compound  space group  case  method  result
SnMoS4  Pmmn  -  optB88-vdW  D(E) averaged from about 0.4 eV below to about 0.4 eV above EF 0.364 states/eV per atom
HfTa2O6  P-3m1  (11-20) surface plane, film 3.6 angstroms in thickness  PBEsol  work function φ 3.39 eV